{"formula": "Si(110), with one H on each top Si atom", "case": "etch step (*Si)(*SiH)SiBr2 + Br2(g) → (*SiH)SiBr3 + *SiBr (Br2 breaking the Si-Si back bond; once the site has reacted with 1 HBr), 1.25 nm² cell", "xc": "r²SCAN+rVV10", "remark": "the group breaks off before the etchant binds", "Si-Br distance at the transition state (a bond that the reaction forms, shorter of two) [Å]": 5.38, "Si-Br distance at the transition state (a bond that the reaction forms, longer of two) [Å]": 5.85, "Br-Br distance at the transition state (a bond that the reaction breaks) [Å]": 2.33, "Si-Si distance at the transition state (a bond that the reaction breaks) [Å]": 4.29}